## TiPtAuCu (I4̄m2)
r²SCAN results
remark: doubtful
phonon contribution to the basal-plane electrical resistivity at room temperature: 30.39 micro-ohm cm
phonon-limited resistivity along the c axis at room temperature: 130.2 micro-ohm cm
electron-phonon coupling constant λ: 0.132
electron mean free path λ (300 K): 16.46 nm

## Ti₄Zr (I4/m)
r²SCAN results
phonon contribution to the basal-plane electrical resistivity at room temperature: 71.51 micro-ohm cm
phonon-limited resistivity along the c axis at room temperature: 102.9 micro-ohm cm
electron-phonon coupling constant λ: 0.662
electron mean free path λ (300 K): 1.967 nm